1. scandium zinc oxide Sc₃ZnO [Pm3̄m]: r2SCAN+rVV10 formation energy -1.54 eV/atom
2. intermetallic Hf₂Cu₂In [P4₂/mnm]: r2SCAN density 11.50 g/cm³, energy above competing phases -69 meV/atom, cohesive energy 4.87 eV/atom, states at Fermi level 0.64 per eV per atom